monoclinic HfN₈Sn₃Zr₂ [C2/m] by PBEsol0 (remark: doubtful: it includes the strain energy of another functional's geometry) → mixing enthalpy with respect to R3̄m Hf₃Sn₃N₈ and R3̄m Zr₃Sn₃N₈ 0.599 meV/atom